With ωB97M-V//r²SCAN+rVV10, we obtain for 1,3-cyclohexadiene adsorbed on hydroxylated α-Al2O3(0001), with 15.3 bridging OH per nm² (coverage 0.73 per nm², intact) (remark: not checked against measurements) an E_ads (negative for stable adsorption) of -0.63 eV.

Calculations on MoF6 on AlN(0001) with 75% of top Al sites capped by NH2 and 25% by NH3 (coverage 1.00 per nm², intact) with HSE06-D3//r²SCAN+rVV10 (remark: not checked against measurements; the gap nearly closes, so it's sensitive to the cell and method; the slab has an unscreened polarization field) yield an E_ads (negative for stable adsorption) of -0.33 eV.

Calculations on SiH2Cl2 adsorbed on Ru/Si-terminated CsCl-type RuSi(110) with rev-vdW-DF2 (remark: this method missed its lab check; some starts fell apart, so it may be short-lived) yield an adsorption energy (negative values indicate binding) of -1.69 eV and a formation energy taking HCl(g), SiH4(g) and H2(g) as reference states of -3.28 eV.

With ωB97M-V//r²SCAN+rVV10, we obtain for Hf(NMe2)4 adsorbed on 4H-SiC(0001), with one OH on each top Si atom (coverage 1.02 per nm², intact) (remark: not checked against measurements; an idealized termination; at best metastable, as a reacted form is lower in r2SCAN+rVV10) an E_ads (negative for stable adsorption) of -0.93 eV.

Calculations on atomic F adsorbed on α-cristobalite SiO2(101) with 2.4 OSiMe3 and 2.4 OH per nm² (coverage 0.61 per nm²) with HSE06-D3//r²SCAN+rVV10 (remark: not checked against measurements; distant slab atoms move, so it may depend on the cell's size; one of several forms of this termination; at best metastable, as a reacted form is lower in r2SCAN+rVV10) yield an E_ads (negative for stable adsorption) of -0.85 eV and an energy of adsorption from half an isolated F2 molecule of -0.08 eV.

With rev-vdW-DF2//r²SCAN+rVV10, we obtain for CoCp2 adsorbed on hydroxylated monoclinic HfO2(-111), with 2.3 terminal OH and 2.3 bridging OH per nm² (coverage 0.76 per nm², intact) (remark: not checked against measurements) an E_ads (negative for stable adsorption) of -0.80 eV.

Calculations on Hf(NEtMe)4 adsorbed on a free monolayer of MoS2, with one top S in 16 missing (coverage 0.72 per nm², intact) with rev-vdW-DF2//r²SCAN+rVV10 (remark: not checked against measurements; the gap nearly closes, so it's sensitive to the cell and method) yield an E_ads (negative for stable adsorption) of -0.96 eV.

Calculations on the MoO2Cl2/Si(100) adsorption system, bare p(2×2) substrate with buckled dimers (coverage 0.85 per nm², intact) with ωB97M-V//r²SCAN+rVV10 (remark: the same calculation in r2SCAN+rVV10 missed its lab check; at best metastable, as a reacted form is lower in r2SCAN+rVV10) yield an E_ads (negative for stable adsorption) of -3.44 eV.

With rev-vdW-DF2//r²SCAN+rVV10, we obtain for HfCl4 adsorbed on hydroxylated hexagonal La2O3(0001), with 10.0 OH per nm² (coverage 0.83 per nm², intact) (remark: not checked against measurements; one of several forms of this termination; the surface is metastable, as it has a lower form; a bond of the surface opens) an E_ads (negative for stable adsorption) of -3.45 eV.

Calculations on Ti(N(CH3)2)4 adsorbed on Si-terminated C54-TiSi2(111) with r²SCAN+rVV10//rev-vdW-DF2 (remark: the same calculation in rev-vdW-DF2 missed its lab check) yield an adsorption energy (negative values indicate binding) of -2.03 eV and a formation energy referenced to solid Ti and gas-phase CH4, NH3 and H2 of 4.65 eV.

With HSE06-D3//r²SCAN+rVV10, we obtain for adsorption structure of BF3 on bare, non-hydroxylated m-ZrO2(-111) (coverage 0.75 per nm², intact) (remark: not checked against measurements) an E_ads (negative for stable adsorption) of -2.37 eV.

With HSE06-D3//r²SCAN+rVV10, we obtain for SiHMe3 adsorbed on bare MgO(100) (coverage 0.71 per nm², intact) (remark: not checked against measurements) an E_ads (negative for stable adsorption) of -0.70 eV.

Calculations on EtCOOH adsorbed on bare Cu2O(111) (coverage 0.81 per nm², intact) with ωB97M-V//r²SCAN+rVV10 yield an E_ads (negative for stable adsorption) of -1.78 eV.

With rev-vdW-DF2, we obtain for SiF4 adsorbed on Si-terminated hexagonal MoSi2(10-11) (remark: this method missed its lab check) an adsorption energy (negative values indicate binding) of -0.22 eV and a formation energy taking HF(g), SiH4(g) and H2(g) as reference states of -5.37 eV.

Calculations on Mo(321) with adsorbed SiHF3 with r²SCAN+rVV10//rev-vdW-DF2 (remark: the same calculation in rev-vdW-DF2 missed its lab check; some starts fell apart, so it may be short-lived) yield an adsorption energy (negative values indicate binding) of -0.56 eV and a formation energy taking HF(g), SiH4(g) and H2(g) as reference states of -4.71 eV.

Calculations on Ru(EtCp)2 adsorbed on fluorinated wurtzite ZnO(10-10), with 11.9 F per nm² (coverage 0.50 per nm², intact) with rev-vdW-DF2//r²SCAN+rVV10 (remark: not checked against measurements; the surface is metastable, as it has a lower form; a bond of the surface opens) yield an E_ads (negative for stable adsorption) of -1.38 eV.

With RPA+rSE@PBEsol//r²SCAN+rVV10, we obtain for HF adsorbed on the β-Si3N4(0001) surface bearing 6.0 Cl and 6.0 NH groups per nm² (coverage 0.67 per nm², intact) (remark: not checked against measurements; at best metastable, as a reacted form is lower in r2SCAN+rVV10) an E_ads (negative for stable adsorption) of -0.17 eV.

With rev-vdW-DF2, we obtain for AlH2F adsorbed on Al-terminated Al3Ta(110) (remark: this method missed its lab check) an adsorption energy (negative values indicate binding) of -2.03 eV and an energy of formation from Al(s), HF(g) and H2(g) of -2.47 eV.

With r²SCAN+rVV10//rev-vdW-DF2, we obtain for Ir(C2H4)2(acac) adsorbed on Ir(211) precovered with 4.4 Al per nm² (1.82 nm² cell, acac: acetylacetonate) (remark: the same calculation in rev-vdW-DF2 missed its lab check on clean surfaces; an adsorbed state may be short-lived) an adsorption energy (negative values indicate binding) of -3.50 eV.

With vdW-DF2, we obtain for H2O adsorbed on θ-TaN(0001) whose next N layer is fully replaced by NH (coverage 1.12 per nm², intact) (remark: not checked against measurements; an idealized termination) an E_ads (negative for stable adsorption) of -0.23 eV.

Calculations on atomic Cl adsorbed on Al-terminated θ-CuAl2(001) precovered with 8.2 Cl per nm² (1.46 nm² cell) with rev-vdW-DF2 (remark: this method missed its lab check on clean surfaces; the surface itself rearranges) yield an adsorption energy (negative values indicate binding) of -3.32 eV and a ΔE_ads relative to the clean surface (positive = weaker adsorption) of 0.58 eV.

With ωB97M-V//r²SCAN+rVV10, we obtain for AlMe2Cl adsorbed on diamond(100)-(2×1), with one H on each dimer atom (coverage 0.99 per nm², intact) (remark: not checked against measurements; counts from the monomer, though the vapour can be largely dimers) an E_ads (negative for stable adsorption) of -0.54 eV.

Calculations on AlMe3 adsorbed on bare rutile SnO2(110) (coverage 0.78 per nm², intact) with RPBE-D3//r²SCAN+rVV10 (remark: not checked against measurements; the gap nearly closes, so it's sensitive to the cell and method; depends on the slab's thickness; counts from the monomer, though the vapour can be largely dimers; at best metastable, as a reacted form is lower in r2SCAN+rVV10) yield an E_ads (negative for stable adsorption) of -1.44 eV.

Calculations on Al(CH3CH(CH2)CH3)2F adsorbed on the Al/Ni-terminated NiAl(110) surface with rev-vdW-DF2 (remark: this method missed its lab check) yield an adsorption energy (negative values indicate binding) of -1.73 eV and a formation energy referenced to solid Al and gas-phase CH4, HF and H2 of 2.06 eV.

With RPBE//rev-vdW-DF2, we obtain for Cu(111) with adsorbed NHNH (remark: the same calculation in rev-vdW-DF2 missed its lab check) an adsorption energy (negative values indicate binding) of -0.10 eV and a formation energy ΔEf with respect to gaseous NH3 and H2 of 3.16 eV.

With rev-vdW-DF2, we obtain for SiH2 on θ = 0.25 ML O (hcp hollows, 2×2) on Ru(0001) (coverage 0.99 per nm², intact) (remark: not checked against measurements; a bond of the surface opens) an E_ads (negative for stable adsorption) of -4.19 eV.

Calculations on NH3* on Al/Sc-terminated Al3Sc(111) with RPBE//rev-vdW-DF2 (remark: the same calculation in rev-vdW-DF2 missed its lab check) yield an adsorption energy (negative values indicate binding) of -0.65 eV.

With r²SCAN+rVV10//rev-vdW-DF2, we obtain for AlH2Cl* on Al/Co-terminated CoAl(110) (remark: the same calculation in rev-vdW-DF2 missed its lab check; the slab's lower magnetic state isn't used) an adsorption energy (negative values indicate binding) of -4.07 eV and an energy of formation from Al(s), HCl(g) and H2(g) of -4.17 eV.

With RPBE-D3//r²SCAN+rVV10, we obtain for SiH4* on rutile TiO2(110) fluorinated with 5.2 on-top and 5.2 bridging F per nm² (coverage 0.87 per nm², intact) (remark: not checked against measurements; depends on the slab's thickness; the surface is metastable, as it has a lower form; at best metastable, as a reacted form is lower in r2SCAN+rVV10) an E_ads (negative for stable adsorption) of -0.19 eV.

Calculations on HBr adsorbed on fluorinated bixbyite In2O3(111), with 3.4 bridging F per nm² (coverage 0.56 per nm², intact) with rev-vdW-DF2//r²SCAN+rVV10 (remark: not checked against measurements; at best metastable, as a reacted form is lower in r2SCAN+rVV10) yield an E_ads (negative for stable adsorption) of -0.43 eV.

Calculations on C2H4 adsorbed on bare Pt(111) (coverage 0.94 per nm², intact) with r²SCAN+rVV10 (remark: this method missed its lab check) yield an E_ads (negative for stable adsorption) of -1.72 eV.

Calculations on H2S adsorbed on bare β-Mo2N(001) (coverage 0.69 per nm², intact) with vdW-DF2 (remark: the same calculation in r2SCAN+rVV10 missed its lab check; the surface is metastable, as it has a lower form; at best metastable, as a reacted form is lower in r2SCAN+rVV10; a bond of the surface opens) yield an E_ads (negative for stable adsorption) of -0.90 eV.